DFT results

At the r2SCAN+rVV10 level, a two-dimensional crystal of rhombohedral CrCl3 (layer count 2) shows an EA of 4.93 eV.